Simulation summary

With r2SCAN, we obtain for the (210) surface of Ac2Au in Pnma a γ_surf of 0.72 J/m2.

Calculations on the monoclinic Ga2AlP3(101) surface in Cc, No. 9 with r2SCAN yield a γ_surf of 0.96 J/m2.